DFT results

Q: What does DFT (r2SCAN) give for the (201) surface of HfTi3N4 (Cmmm)?
A: The surface energy σ is 1.5 J/m2.